Computed values

titanium monosilicide (TiSi) [Pnma], P bound to the Ti vacancy, P surrounded by 2 Si and 6 Ti, one Si transferred from the Si to the Ti sublattice, including the cost of creating the vacancy, P from PH3 decomposition with H2 evolution, removed Ti relative to the pure element by RPBE on rescaled r2SCAN geometries (remark: not checked against measurements) → solution energy (without zero-point energy) 3.42 eV, solution energy (with zero-point energy from r2SCAN) 3.25 eV
free-standing rutile (P42/mnm) TiO2(001) slab with 10 cation layers, 2×2 supercell of 84 Å², on each face 2 O sites each replaced by 2 Cl by one-shot HSE06 on r2SCAN+rVV10 orbitals and geometries (remark: not checked against measurements; the k-mesh can miss a band edge) → ionisation energy (mean of both faces) 8.77 eV
bare amorphous InGaZnO4, band of the Al-O stretch of O bonded to Al and Ga (mixed with the Ga-O stretch of O bonded to Al and Ga; one mode per cell) at the reacting site after the step AlMe2* → AlMe* + Me* (earlier: AlMe3 monomer dissociates at its bond to Me), 1.2 nm² cell by r2SCAN+rVV10 (remark: not checked against measurements; one small patch, and a learned potential made the glass; the product may have lower forms) → infrared intensity (per cell, field normal to the surface) 8.1 km/mol
amorphous InGaZnO_x (In/Ga/Zn molar ratio 1/2/1), O atom (bonded to 1 Ga and 2 Zn; 3.65 Å from the defect) at an O vacancy holding one H (charge +1; as H on metal; the missing O was bonded to 1 In, 1 Ga and 1 Zn; nearest metals Ga at 1.8 Å, Zn at 2.3 Å, In at 2.6 Å, Ga at 3.2 Å and Zn at 3.3 Å) by HSE06 on r2SCAN geometries (remark: such values missed their lab check; a learned potential made the glass) → quadrupole coupling C_Q of ¹⁷O 5.37 MHz
(110)-oriented SrTiO3/SrSnO3 perovskite superlattice, 1/1 stacking of cation planes, fully relaxed cell, P21 symmetry, pseudocubic setting a ≤ b by PBEsol (remark: the same calculation in PBEsol on the r2SCAN+rVV10 structure missed its lab check) → optical permittivity along a 4.90, optical permittivity along b 4.93, optical permittivity along c 4.77
Si(001)-(2×1):H surface (termination intact outside the sites involved), band of the antisymmetric Si-C stretch of C bonded to four Si (mixed with the rock of SiH2 bonded to C and Cl; the higher in wavenumber of 2 such; one mode per cell) at the reacting site after the step SiH2Cl2(g) → SiH2Cl* + Cl* (at the two atoms of one dimer (bare Si and bare C)), computational cell 2.4 nm² in area by r2SCAN+rVV10 (remark: the product may have lower forms) → mean length of the stretching bonds 1.990 Å, Cartesian force constant between the bond's two atoms (along the bond) 6.0 eV/Å², share of the named motion in the band 50 %
fluorine loss from adsorbed SiF2I (SiF2I* → SiFI* + F*) on the Mo/Si-terminated (110) slab of tetragonal MoSi2 by rev-vdW-DF2 → Si-F distance in the transition state (breaking bond) 2.30 Å, magnitude of the transition state's imaginary frequency (rigid slab) 127 cm-1, net Bader charge on the adsorbate in the transition state -0.89 e, zero-point correction to the forward barrier -0.03 eV
amorphous In-Ga-Zn oxide (In:Ga:Zn = 1:4:1), O atom (bonded to 3 Ga; 2.74 Å from the defect) at an O vacancy (charge 0; the missing O was bonded to 1 In and 2 Ga; nearest metals In at 1.2 Å, Ga at 1.6 Å, Ga at 3.2 Å, Ga at 3.3 Å and Ga at 3.4 Å) by LAK on r2SCAN geometries (remark: such values missed their lab check; a learned potential made the glass; includes a lasting rearrangement of the glass) → quadrupole coupling C_Q of ¹⁷O 5.50 MHz
PtF6 adsorbed on the Pt(111) surface by optB88-vdW//rev-vdW-DF2 (remark: the same calculation in rev-vdW-DF2 missed its lab check on binding energies) → harmonic free energy of adsorption at 10 Pa (200 °C) -2.11 eV, harmonic free energy of adsorption at 10 Pa (300 °C) -1.85 eV, harmonic free energy of adsorption at 10 Pa (400 °C) -1.59 eV
dissociation step *CH2OH → *CH2 + *OH on the (110) facet of CoSi2 terminated by both Co and Si by r2SCAN+rVV10//rev-vdW-DF2 (remark: the same calculation in rev-vdW-DF2 missed its lab check) → activation barrier from the adsorbed reactant 0.44 eV
Cl-Ge(100) surface (2×1, 1 Cl on each dimer atom), etch step (*Ge)2(*GeCl)GeCl + HF(g) → (*Ge)2GeClF + *GeHCl (HF breaking the Ge-Ge dimer bond), simulation box with 1.28 nm² in-plane area by r2SCAN+rVV10 (remark: this method missed its lab check on barriers) → activation barrier (from the adsorbed state) 1.56 eV, overall barrier (largest rise from any state to a later one) 1.56 eV
regular As-As bond with added 2 F near the interface of Al2O3 on As-terminated In0.5Ga0.5As(001), in the In0.5Ga0.5As layer, 1.2 Å from its lower arsenic-terminated (001) boundary with Al2O3 (interface 2) by HSE06 (remark: one site in one model; the passivant doesn't stay bonded at the defect; includes a wider rearrangement of the stack; this method missed its lab check) → transition level above valence band of In0.5Ga0.5As (0/-1) 0.07 eV, transition level above valence band of In0.5Ga0.5As (-1/-2) 0.37 eV
ZrO2, tetragonal, S.G. P42/nmc, cation sites 12.5% La and 6.25% W, 0 GPa, Zr26La4W2O64 quasirandom supercell, single configuration by PBEsol (remark: not checked against measurements; the tetragonal cell is distorted, and is tetragonal only on average) → shortest edge of the pseudocubic cell 5.129 Å, middle edge of the pseudocubic cell 5.161 Å, longest edge of the pseudocubic cell 5.281 Å
a-InZnO (In:Zn = 5:1), O atom (bonded to 4 In; 3.42 Å from the defect) at an O vacancy with one H 3.7 Å away (charge -1; as H on metal; the missing O was bonded to 3 In; the metals nearest to the vacant site are In at 1.9 Å, In at 2.0 Å, In at 2.4 Å, In at 2.7 Å and Zn at 4.0 Å) by r2SCAN (remark: such values missed their lab check; a learned potential made the glass; the structure isn't a minimum in HSE06; it may ionize in a larger cell; metals trap two of the electrons, and in HSE06 such forms are almost never as stable as charge +1) → quadrupole coupling C_Q of ¹⁷O 1.23 MHz, field-gradient asymmetry η 0.89
fluorinated m-ZrO2(-111) with 18.0 F/nm², reaction Zr(acac)3* + F* + Hacac(g) → Zr(acac)4* + HF(g) at a top Zr atom (originally bonded to 6 F; already out on the surface, 6.4 Å from its lattice site), reconstructed surface, 1.33 nm² cell by ωB97M-V//r2SCAN+rVV10 (remark: not checked against measurements; a state may be metastable; crowded by its periodic images; the surface has many rebuilt forms, and lower ones may exist; the surface is metastable, as it has a lower form) → reaction energy of the ligand's uptake 0.48 eV
GaN with 16.7% cation-site In doping in the layered-hexagonal (h-BN-type) phase, layers held planar, 0% biaxial strain relative to the wurtzite phase's (0001) plane, one Ga40In8N48 SQS cell by LDA (remark: not checked against measurements) → lattice constant a 3.211 Å, lattice constant c 5.145 Å
3C-carborundum [F-43m], Mn_Si, neutral defect with 3 unpaired electrons, concentration 1 × 10²⁰ cm⁻³ by HSE06 (partly with r2SCAN force constants) + T-matrix and Boltzmann transport (remark: the same calculation in r2SCAN missed its lab check; leaves out scattering by the defect's spin or reorientation; rough, as its electronic state depends on the k-points; rough, as a distortion around the defect is nearly unstable) → mean phonon-defect scattering rate from the mass change alone (2 THz) 0.065 ns⁻¹, mean phonon-defect scattering rate from the mass change alone (3 THz) 0.39 ns⁻¹, mean phonon-defect scattering rate from the mass change alone (4 THz) 1.6 ns⁻¹, mean phonon-defect scattering rate from the mass change alone (6 THz) 19 ns⁻¹, mean phonon-defect scattering rate from the mass change alone (8 THz) 92 ns⁻¹, mean phonon-defect scattering rate from the mass change alone (12 THz) 40 ns⁻¹
ZrO2(-111) (monoclinic, clean surface), surface Zr atom (bonded to 6 O and H; 0.9 Å below the adsorbate-free surface's top heavy atom) beside intact adsorbed SiH2(NEt2)2, θ = 0.75 nm⁻² by r2SCAN ΔSCF on r2SCAN+rVV10 geometries (remark: its lab check passed, but had no case like this; its calibration, in a metal, may not carry over; less sure for a transition metal in a compound) → core-level Zr 3d5/2 binding energy (from the vacuum level of the adsorbate-free surface, calibrated to one measured line) 186.42 eV
Ru(PF3) on Si-precovered (14.4 Si/nm²) Ru/Si-terminated CsCl-type RuSi(110), slab area 0.97 × 10⁻¹⁴ cm² per cell by optB88-vdW//rev-vdW-DF2 (remark: the same calculation in rev-vdW-DF2 missed its lab check on clean surfaces; an adsorbed state may be short-lived) → formation energy (against Ru(s), HF(g), PH3(g) and H2(g)) -3.64 eV, change in adsorption energy from the clean surface (positive if weaker) -2.20 eV
diffusion of the pair of substitutional Pd and a vacancy on Ni sites in bulk CsCl-type NiAl by PBEsol (remark: not checked against measurements) → migration barrier 2.59 eV
WO3 (amorphous), one H2 molecule, closest guest–host pair H···O at 3.09 Å, in one cell's bottleneck centred 3.17 Å from the nearest atom of the glass without the guest by PBE0-D3(BJ) on r2SCAN+rVV10 geometries (remark: not checked against measurements; a learned potential made the glass; its cells are open ones, with large voids; a lower path may be missing; the top is approximate, as no saddle converged) → barrier to permeation (highest point of the easiest path through the glass, relative to the free gas) -0.07 eV, barrier to diffusion (highest point of the easiest path through the glass, relative to the lowest site) 0.07 eV
a-InGaO (In:Ga = 2:1), O atom (bonded to 4 In; 3.76 Å from the defect) at an O vacancy (charge 0; the missing O was bonded to 2 In and 1 Ga; nearest metals In at 1.7 Å, In at 1.9 Å, Ga at 2.0 Å, In at 3.6 Å and In at 3.8 Å) by r2SCAN (remark: such values missed their lab check; a learned potential made the glass) → quadrupole coupling C_Q of ¹⁷O 3.12 MHz, field-gradient asymmetry η 0.60
Ga7AlAs8 [F-43m], Rh on Ga's site, an ordered alloy, on the 4a site with 4 As neighbours at a mean 2.46 Å by DD-RSH-CAM (remark: a charge may not be stable) → highest stable charge 2 e
amorphous HfSiO4, reaction Si-O + H2S → Si-SH + H-O of one molecule with one Si-O bond, at one 1.66 Å bond picked as typical, with the attacked Si bonded to 4 O, and the leaving O to 1 Si and 2 Hf at angles of 100° and 101° to the bond by r2SCAN+rVV10 (remark: barely checked against measurements; a learned potential made the glass; probably about 0.2 eV too low, to judge by coupled cluster on molecules; the search is unsure in glasses with a metal; leaves out any barrier to the bond's final parting; a higher saddle may lie on the way) → transition-state energy (relative to the free gas and the empty glass) 2.01 eV, activation barrier (from the molecule's lowest state beside the bond) 1.97 eV
Al3Ir [P6_3/mmc], freestanding 1.16 nm (0001) film, 9 atomic planes, both surfaces ending in Al 1.32 Å above the adjacent Al/Ir plane as cut, [11-20] transport direction, at 300 K by PBEsol on rescaled r2SCAN geometries (remark: not checked against measurements) → ballistic conductance per width (Fermi level shifted by -0.2 eV) 6.93 G₀/nm, ballistic conductance per width (Fermi level shifted by -0.1 eV) 6.56 G₀/nm, ballistic conductance per width (Fermi level shifted by +0.1 eV) 5.46 G₀/nm, ballistic conductance per width (Fermi level shifted by +0.2 eV) 5.59 G₀/nm
a-GaZnO (Ga:Zn = 1:2), Zn atom (bonded to 4 O at 1.93 to 2.10 Å), non-defective cell, melt-quench realization 3 by r2SCAN with semicore states (remark: such values missed their lab check; a learned potential made the glass) → quadrupole coupling C_Q of ⁶⁷Zn 21.4 MHz
SiH(SiH3)2-H + F⁻ (aqueous Si-H cleavage, Si cluster model), no explicit water beyond the model, etchant concentration 1 mol·L⁻¹, associative mechanism by PBE0-D3(BJ)/SMD//B3LYP-D4 (remark: this method missed its lab check; with so few waters the separated reactants lie too high, so the etchant seems too reactive) → Gibbs energy of the intermediate relative to the separated reactants (adduct, 25 °C) -24.7 kJ/mol, Gibbs energy of the product complex relative to the separated reactants (25 °C) 71.3 kJ/mol
layered hexagonal (held flat) ZnO with Li on 4.17% of the cation sites and compensating vacancies on 2.08% of the O sites, stress-free, one quasi-random Zn46Li2O47 cell by r2SCAN+rVV10 → effective coordination number of Zn 4.4, mean bond length of Zn 2.020 Å, effective coordination number of Li 3.8, mean bond length of Li 2.002 Å, effective coordination number of O 4.5, mean bond length of O 2.020 Å
tantalum disilicide (TaSi2) [P6_222], Fe_Ta by RPBE on r2SCAN geometries (remark: not checked against measurements) → solution energy (against bulk Fe and bulk Ta) 1.68 eV
first intermediate in the aqueous cleavage of the Si-O bond of Si(NH2)2(OH)-OSiH3 (a cluster model of silicon oxynitride) by H2F3⁻, 3 further explicit waters, etchant at 1 mol/L, associative path; at this point: adduct by B3LYP-D4/C-PCM → Si-O distance (bond to the leaving group) 1.670 Å, Si-F distance (new bond) 1.725 Å, angle between the new bond and the bond to the leaving group 93 degrees
the gas-phase ligand exchange InCl3 + Si(CH3)3(N(CH3)2) → In(N(CH3)2)Cl2 + SiCl(CH3)3 by PBE0-D3(BJ)//ωB97X-D3(BJ) (remark: not checked against measurements; the saddle lies below the separated products) → activation enthalpy at 298 K (from separated reactants, singlet path) 24.8 kJ/mol
gallium(III) antimonide (GaSb) [F-43m], Be interstitial at the Sb-core 30° Shockley partial dislocation, Burgers vector 1/6⟨112⟩, line along ⟨110⟩, glide plane (111), core structure: glide set, with its core atoms paired along the line, one defect per 17.3 Å of line by r2SCAN (remark: this method missed its lab check in Si) → binding energy to the dislocation (positive if they attract, charge 0) 0.84 eV